Simulation summary

[r²SCAN] HfSc4P5 (P6_3/mmc): modulus of rigidity = 73 GPa, Young's modulus = 179 GPa
[r2SCAN+D4] Cd2Te3I4 (P-3m1): crystal density = 5.69 g/cc, energy relative to the most stable decomposition products = 37 meV/atom